First-principles data

Within r²SCAN, rhombohedral perovskite LaAlO3 is found to have an absorption edge at α = 10 μm⁻¹ of 5.336 eV, a spectral reflectance at 589 nm of 12.81 %, a n at 589 nm of 2.115, an extinction coefficient at 589 nm of 0.000, a n at 193 nm of 2.357 and an extinction coefficient at 193 nm of 0.965. Experimentally, it has a refractive index of 2 (single crystal, at 611 nm).

Within r²SCAN, RbMgBiCl6 (space group P312) (at 3 GPa) is found to have an absorption edge at α = 10 μm⁻¹ of 4.538 eV, a spectral reflectance at 589 nm of 10.33 %, a n at 589 nm of 1.947, an extinction coefficient at 589 nm of 0.000, a n at 193 nm of 1.343 and an extinction coefficient at 193 nm of 1.253.

InBiSi2O7 (space group C2) was studied in r²SCAN, where its absorption edge at α = 10 μm⁻¹ equals 4.693 eV, its spectral reflectance at 589 nm equals 10.39 %, its n at 589 nm equals 1.952, its extinction coefficient at 589 nm equals 0.000, its n at 193 nm equals 2.146 and its extinction coefficient at 193 nm equals 0.821.

Within GW (G0W0@HSE06), CdSe (space group I-43m) is found to have an absorption edge at α = 10 μm⁻¹ of 3.218 eV, a spectral reflectance at 589 nm of 16.04 %, a n at 589 nm of 2.336, an extinction coefficient at 589 nm of 0.000, a n at 193 nm of 2.372 and an extinction coefficient at 193 nm of 1.575. In the lab, CdSe (P63mc) shows a refractive index of 2.4 (at 4300 nm).

Ba2LaAcO4I2 (space group Amm2) was studied in PBEsol, where its absorption edge at α = 10 μm⁻¹ equals 4.345 eV, its spectral reflectance at 589 nm equals 15.23 %, its n at 589 nm equals 2.280, its extinction coefficient at 589 nm equals 0.000, its n at 193 nm equals 2.179 and its extinction coefficient at 193 nm equals 1.551.

Ca2MgMoO6 (space group P-1) (cell parameters taken from Sr2MgMoO6) was studied in PBEsol, where its absorption edge at α = 10 μm⁻¹ equals 2.777 eV, its spectral reflectance at 589 nm equals 19.89 %, its n at 589 nm equals 2.610, its extinction coefficient at 589 nm equals 0.000, its n at 193 nm equals 2.542 and its extinction coefficient at 193 nm equals 0.201.

Within GW (G0W0@HSE06), AlBiSe (space group Pnma) is found to have an absorption edge at α = 10 μm⁻¹ of 2.323 eV, a spectral reflectance at 589 nm of 32.95 %, a n at 193 nm of 1.488 and an extinction coefficient at 193 nm of 2.252.

Within r²SCAN, KBaHgSb (space group F-43m) is found to have an absorption edge at α = 10 μm⁻¹ of 1.382 eV, a spectral reflectance at 589 nm of 52.40 % and a n at 589 nm of 4.081.

Within M08-SO, CsFeO6I (space group P312) (at 5 GPa) is found to have an absorption edge at α = 10 μm⁻¹ of 6.211 eV, a spectral reflectance at 589 nm of 7.561 %, a n at 589 nm of 1.758, an extinction coefficient at 589 nm of 0.000, a n at 193 nm of 1.952 and an extinction coefficient at 193 nm of 0.331.

Within HSE06, Ca2TiO4 (space group I4/mmm) is found to have an absorption edge at α = 10 μm⁻¹ of 4.651 eV, a spectral reflectance at 589 nm of 12.75 %, a n at 589 nm of 2.111, an extinction coefficient at 589 nm of 0.000, a n at 193 nm of 2.175 and an extinction coefficient at 193 nm of 0.786.

Within HSE06, CaLa2TiO6 (space group R-3) (on the lattice of CaLa2ZrO6) is found to have an absorption edge at α = 10 μm⁻¹ of 5.083 eV, a spectral reflectance at 589 nm of 11.83 %, a n at 589 nm of 2.049, an extinction coefficient at 589 nm of 0.000, a n at 193 nm of 2.208 and an extinction coefficient at 193 nm of 0.511.

Within PBEsol, ZrGeO4 (space group C2/m) is found to have an absorption edge at α = 10 μm⁻¹ of 4.505 eV, a spectral reflectance at 589 nm of 12.95 %, a n at 589 nm of 2.124, an extinction coefficient at 589 nm of 0.000, a n at 193 nm of 2.229 and an extinction coefficient at 193 nm of 1.062.

Within HSE06, Sr2ZnWO6 (space group I4/m) is found to have an absorption edge at α = 10 μm⁻¹ of 4.854 eV, a spectral reflectance at 589 nm of 12.92 %, a n at 589 nm of 2.122, an extinction coefficient at 589 nm of 0.000, a n at 193 nm of 2.179 and an extinction coefficient at 193 nm of 1.534.

YScCO (space group P6_3mc) was studied in HSE06, where its absorption edge at α = 10 μm⁻¹ equals 2.396 eV, its spectral reflectance at 589 nm equals 27.43 %, its n at 589 nm equals 3.199, its extinction coefficient at 589 nm equals 0.036, its n at 193 nm equals 2.191 and its extinction coefficient at 193 nm equals 1.190.

KNiO6I (space group P312) (-1.2% uniaxial deformation along [0001]) was studied in HSE06, where its absorption edge at α = 10 μm⁻¹ equals 3.289 eV, its spectral reflectance at 589 nm equals 13.21 %, its n at 589 nm equals 2.142, its extinction coefficient at 589 nm equals 0.000, its n at 193 nm equals 1.538 and its extinction coefficient at 193 nm equals 1.114.

ordered In0.6Al0.4P0.6Sb0.4 (space group Imm2) was studied in TM, where its absorption edge at α = 10 μm⁻¹ equals 2.145 eV, its spectral reflectance at 589 nm equals 37.22 %, its n at 589 nm equals 4.082, its extinction coefficient at 589 nm equals 0.425, its n at 193 nm equals 1.053 and its extinction coefficient at 193 nm equals 2.338.

Within r²SCAN, Mg3BN3 (space group P4/mmm) ((001) in-plane biaxial strain of +1%) is found to have an absorption edge at α = 10 μm⁻¹ of 3.800 eV, a spectral reflectance at 589 nm of 14.04 %, a n at 589 nm of 2.186, an extinction coefficient at 589 nm of 0.145, a n at 193 nm of 2.316 and an extinction coefficient at 193 nm of 0.800.

Within r²SCAN, ScAgS2O8 (space group C2/m) is found to have an absorption edge at α = 10 μm⁻¹ of 5.447 eV, a spectral reflectance at 589 nm of 7.266 %, a n at 589 nm of 1.738, an extinction coefficient at 589 nm of 0.000, a n at 193 nm of 1.608 and an extinction coefficient at 193 nm of 0.237.

Within PBEsol, Y2ZnSnO6 (space group C2/m) (5 GPa) is found to have an absorption edge at α = 10 μm⁻¹ of 4.508 eV, a spectral reflectance at 589 nm of 14.51 %, a n at 589 nm of 2.231, an extinction coefficient at 589 nm of 0.000, a n at 193 nm of 2.728 and an extinction coefficient at 193 nm of 1.026.

RuCu2O2F4 (space group C2/m) was studied in r²SCAN, where its absorption edge at α = 10 μm⁻¹ equals 0.864 eV, its spectral reflectance at 589 nm equals 77.85 %, its n at 589 nm equals 0.349, its extinction coefficient at 589 nm equals 2.116, its n at 193 nm equals 1.632 and its extinction coefficient at 193 nm equals 0.368.

AgVO3 (space group C2/m) was studied in r²SCAN, where its absorption edge at α = 10 μm⁻¹ equals 2.344 eV, its extinction coefficient at 589 nm equals 0.086 and its n at 193 nm equals 1.910.

Within EV93, epsilon-MoO3 (+4.5% shear, axes [100] and [010]) is found to have an absorption edge at α = 10 μm⁻¹ of 3.094 eV, a spectral reflectance at 589 nm of 22.13 %, a n at 589 nm of 2.776, an extinction coefficient at 589 nm of 0.000, a n at 193 nm of 1.644 and an extinction coefficient at 193 nm of 0.959. In experiments on unstrained MoO3 (Pnma), the refractive index is 2.3.

BeCu2GeS4 (space group I-4) was studied in HSE12s, where its absorption edge at α = 10 μm⁻¹ equals 3.216 eV, its spectral reflectance at 589 nm equals 21.68 %, its n at 589 nm equals 2.742, its extinction coefficient at 589 nm equals 0.000, its n at 193 nm equals 2.851 and its extinction coefficient at 193 nm equals 1.156.

ordered Si0.5Ge0.5 (space group P-4m2) was studied in SCAN, where its absorption edge at α = 10 μm⁻¹ equals 2.232 eV, its spectral reflectance at 589 nm equals 42.23 %, its n at 589 nm equals 4.700, its extinction coefficient at 589 nm equals 0.224, its n at 193 nm equals 0.971 and its extinction coefficient at 193 nm equals 2.786.

Within PBEsol, Bi2AlS4I (space group C2/m) ((001) in-plane biaxial strain of +1%) is found to have an absorption edge at α = 10 μm⁻¹ of 2.253 eV, a spectral reflectance at 589 nm of 38.06 %, a n at 589 nm of 4.202, an extinction coefficient at 589 nm of 0.273, a n at 193 nm of 1.582 and an extinction coefficient at 193 nm of 1.367.

beta-Mg2P2O7 (space group C2/m) was studied in HSE06, where its absorption edge at α = 10 μm⁻¹ equals 9.421 eV, its spectral reflectance at 589 nm equals 5.067 %, its n at 589 nm equals 1.581, its extinction coefficient at 589 nm equals 0.000, its n at 193 nm equals 1.689 and its extinction coefficient at 193 nm equals 0.000. Measurements on Mg2P2O7 (P21/c) find a refractive index of 1.602.

Within PBEsol, YLuH2O2S2 (space group Pm) ((001) in-plane biaxial strain of +2.4%) is found to have an absorption edge at α = 10 μm⁻¹ of 3.536 eV, a spectral reflectance at 589 nm of 18.50 %, a n at 589 nm of 2.510, an extinction coefficient at 589 nm of 0.000 and an extinction coefficient at 193 nm of 1.483.

ordered Cd0.75Zn0.25S (space group R-3m) (4 GPa) was studied in r²SCAN, where its absorption edge at α = 10 μm⁻¹ equals 3.097 eV, its spectral reflectance at 589 nm equals 26.16 %, its n at 589 nm equals 3.094, its extinction coefficient at 589 nm equals 0.014, its n at 193 nm equals 1.667 and its extinction coefficient at 193 nm equals 2.086.

Within HSE06, CaBi2TiO6 (space group R3) (at 8 GPa) is found to have an absorption edge at α = 10 μm⁻¹ of 4.149 eV, a spectral reflectance at 589 nm of 16.25 %, a n at 589 nm of 2.351, an extinction coefficient at 589 nm of 0.000, a n at 193 nm of 2.614 and an extinction coefficient at 193 nm of 1.463.

Within rev-vdW-DF2, AuS2Cl (space group C222_1) (-1% uniaxial deformation along [100]) is found to have an absorption edge at α = 10 μm⁻¹ of 1.303 eV, a spectral reflectance at 589 nm of 48.75 %, a n at 589 nm of 2.755, an extinction coefficient at 589 nm of 2.721, a n at 193 nm of 2.037 and an extinction coefficient at 193 nm of 1.351.

Within r²SCAN, Rb2NaCoH6 (space group P-3m1) is found to have an absorption edge at α = 10 μm⁻¹ of 4.309 eV, a spectral reflectance at 589 nm of 8.331 %, a n at 589 nm of 1.812, an extinction coefficient at 589 nm of 0.000, a n at 193 nm of 1.229 and an extinction coefficient at 193 nm of 0.604.

4H-SnS2 (space group P6_3mc) (-1% uniaxial deformation along [11-20]) was studied in r²SCAN, where its absorption edge at α = 10 μm⁻¹ equals 3.148 eV, its spectral reflectance at 589 nm equals 23.84 %, its n at 589 nm equals 2.908, its extinction coefficient at 589 nm equals 0.011, its n at 193 nm equals 2.625 and its extinction coefficient at 193 nm equals 2.239. Measurements on unstrained SnS2 (P-3m1) find a refractive index of 2.85 (in the basal plane).